Cs2RbAu3As2 (R-3m, rhombohedral)
functional: r2SCAN+rVV10
compression modulus: 24 GPa

CaZnSn (P63/mmc, hexagonal)
functional: r2SCAN meta-GGA
compression modulus: 47 GPa

Ti3WC4 (R-3m)
functional: r2SCAN meta-GGA
compression modulus: 293 GPa

NbMoC (Fdd2, orthorhombic)
functional: r2SCAN meta-GGA
compression modulus: 273 GPa

NaCl-type thorium(IV) carbide
functional: DFT (PBEsol)
compression modulus: 140 GPa
experiment: bulk modulus = 109 GPa

Cu2OF2 (Fddd, orthorhombic)
functional: r2SCAN+U
compression modulus: 41 GPa

Sr(N3)2 (strontium diazide) (Fddd, orthorhombic)
functional: r2SCAN meta-GGA
compression modulus: 42 GPa
experiment: bulk modulus = 26 GPa

YAG (yttrium aluminum garnet) (Ia-3d, cubic)
functional: r2SCAN meta-GGA
compression modulus: 187 GPa
experiment: bulk modulus = 180.3 GPa (garnet)

Bi5Ir2O12 (C2/m, monoclinic)
functional: DFT (PBEsol)
compression modulus: 132 GPa

MgGa2SnN4 (I-42m, tetragonal)
functional: r2SCAN meta-GGA
compression modulus: 163 GPa

LiZrGe (P4/nmm, tetragonal)
functional: r2SCAN meta-GGA
compression modulus: 81 GPa

Ni7O8 (Fm-3m, cubic)
functional: r2SCAN+U
compression modulus: 191 GPa

MgV5O10 (P1, triclinic)
functional: r2SCAN+U
compression modulus: 149 GPa

Bi3SbS6 (P21/m, monoclinic)
functional: r2SCAN+rVV10
compression modulus: 34 GPa

beta-LiAsSe2
functional: r2SCAN+rVV10
compression modulus: 25 GPa

Dy4NiIn (F-43m)
functional: r2SCAN meta-GGA
compression modulus: 62 GPa

Ni18MnO20 (I4/mmm)
functional: r2SCAN+U
compression modulus: 201 GPa

Li5Ni3N3 (P-62m, hexagonal)
functional: r2SCAN meta-GGA
compression modulus: 83 GPa

Ti4In2C (I41/amd)
functional: r2SCAN meta-GGA
compression modulus: 129 GPa

Fe5Co2 (R-3m, rhombohedral)
functional: r2SCAN meta-GGA
compression modulus: 196 GPa

Mg2ZnN2 (I4/mmm)
functional: r2SCAN meta-GGA
compression modulus: 121 GPa

Co3Ga2 (P4/mmm, tetragonal)
functional: r2SCAN meta-GGA
compression modulus: 182 GPa

h-YFO (P63/mmc, hexagonal)
functional: r2SCAN meta-GGA
compression modulus: 173 GPa

Ba6N3Br2Cl (P-3m1)
functional: r2SCAN+rVV10
compression modulus: 45 GPa